DFT results

CaIn2O4 in Fd-3m, Ca vacancy, in the growth that favours it most by r²SCAN with HSE06 band edges → formation energy with Fermi level at valence band top (charge +4) 1.36 eV, formation energy with Fermi level at valence band top (charge +3) 1.80 eV, formation energy with Fermi level at valence band top (charge +1) 3.69 eV, formation energy with Fermi level at valence band top (charge -1) 5.77 eV, formation energy with Fermi level at valence band top (charge -2) 7.71 eV
Y3O4Br in Cmcm, No. 63, terbium at the yttrium position, Wyckoff site 8f, x = 0, y = 0.31, z = 0.6, optimal growth conditions for forming this defect by r²SCAN with HSE06 band edges → formation energy with Fermi level at valence band top (charge 0) 0.07 eV, formation energy with Fermi level at valence band top (charge -1) 6.00 eV, formation energy with Fermi level at valence band top (charge -2) 12.40 eV
α-quartz SiO2 in P3221, No. 154, hydrogen interstitial, in the growth limit that most favours this defect by r²SCAN with HSE06 band edges → formation energy with Fermi level at valence band top (charge +1) -1.95 eV, formation energy with Fermi level at valence band top (charge 0) 3.35 eV, formation energy with Fermi level at valence band top (charge -1) 8.12 eV
AgCu2TaSe4 in P-42m, interstitial H, in the growth that favours it most by r²SCAN+rVV10 with HSE06 band edges → formation energy with Fermi level at valence band top (charge +1) 1.23 eV, formation energy with Fermi level at valence band top (charge 0) 2.05 eV, formation energy with Fermi level at valence band top (charge -1) 3.33 eV
BaCu6Ge2S8 in Pbcm, N on S's site, site 4d at 0.42 0.77 0.25, in the growth that favours it most by r²SCAN with HSE06 band edges (remark: further charges may be stable) → formation energy with Fermi level at valence band top (charge 0) 2.81 eV, formation energy with Fermi level at valence band top (charge -1) 3.11 eV
CaBi2O4 in C2/c, La on Ca's site, site 8f at 0.05 0.1 0.42, in the growth that favours it most by r²SCAN with HSE06 band edges → formation energy with Fermi level at valence band top (charge +1) -2.21 eV, formation energy with Fermi level at valence band top (charge -1) 4.55 eV
BaMg(CO3)2 in R-3c, Cl on O's site, in the growth that favours it most by r²SCAN with HSE06 band edges (remark: further charges may be stable) → formation energy with Fermi level at valence band top (charge +1) 0.07 eV, formation energy with Fermi level at valence band top (charge 0) 3.56 eV, formation energy with Fermi level at valence band top (charge -1) 7.06 eV
BaGeTeO6 in P312, F on O's site, in the growth that favours it most by r²SCAN with HSE06 band edges (remark: further charges may be stable) → formation energy with Fermi level at valence band top (charge +1) -1.99 eV, formation energy with Fermi level at valence band top (charge 0) 1.82 eV, formation energy with Fermi level at valence band top (charge -1) 5.53 eV
BaPr2Sc2O7 in P42/mnm, No. 136, praseodymium vacancy defect, in the growth limit that most favours this defect by r²SCAN with HSE06 band edges (remark: further charges may be stable) → formation energy with Fermi level at valence band top (charge +3) 3.04 eV, formation energy with Fermi level at valence band top (charge +1) 3.55 eV, formation energy with Fermi level at valence band top (charge 0) 4.46 eV, formation energy with Fermi level at valence band top (charge -1) 5.78 eV, formation energy with Fermi level at valence band top (charge -2) 6.93 eV, formation energy with Fermi level at valence band top (charge -3) 8.45 eV
ordered LiTa0.5Nb0.5O3 in R3, No. 146, oxygen vacancy defect, 9b site (0.05, 0.34, 0.78), under growth conditions most favorable to the defect by r²SCAN with HSE06 band edges (remark: further charges may be stable) → formation energy with Fermi level at valence band top (charge +2) -5.48 eV, formation energy with Fermi level at valence band top (charge +1) -1.30 eV, formation energy with Fermi level at valence band top (charge 0) 3.09 eV
ordered Cd0.75Zn0.25Te in I-42m, No. 121, zinc vacancy defect, in the growth limit that most favours this defect by r²SCAN+rVV10 with HSE06 band edges → formation energy with Fermi level at valence band top (charge -2) 2.59 eV
zinc-blende MgSe in F-43m, N on Se's site, in the growth that favours it most by r²SCAN+rVV10 with HSE06 band edges (remark: further charges may be stable) → formation energy with Fermi level at valence band top (charge +2) 2.46 eV, formation energy with Fermi level at valence band top (charge +1) 2.56 eV, formation energy with Fermi level at valence band top (charge 0) 2.38 eV, formation energy with Fermi level at valence band top (charge -1) 3.50 eV
LiTa3O8 in C2/c, interstitial Li, in the growth that favours it most by r²SCAN with HSE06 band edges (remark: further charges may be stable) → formation energy with Fermi level at valence band top (charge +1) -3.42 eV
LiBeN in P21/c, Cu on Be's site, in the growth that favours it most by r²SCAN with HSE06 band edges → formation energy with Fermi level at valence band top (charge +1) 1.59 eV, formation energy with Fermi level at valence band top (charge 0) 2.40 eV, formation energy with Fermi level at valence band top (charge -1) 4.54 eV
α-CuInSe2, hydrogen interstitial, in the growth limit that most favours this defect by r²SCAN with HSE06 band edges → formation energy with Fermi level at valence band top (charge +1) 1.09 eV, formation energy with Fermi level at valence band top (charge 0) 1.84 eV, formation energy with Fermi level at valence band top (charge -1) 2.81 eV
Zn5Te4S in Imm2, Te on Zn's site, site 2a at 0 0 0, in the growth that favours it most by r²SCAN+rVV10 with HSE06 band edges → formation energy with Fermi level at valence band top (charge +2) 1.41 eV, formation energy with Fermi level at valence band top (charge +1) 1.23 eV, formation energy with Fermi level at valence band top (charge 0) 1.40 eV, formation energy with Fermi level at valence band top (charge -1) 2.68 eV, formation energy with Fermi level at valence band top (charge -2) 4.06 eV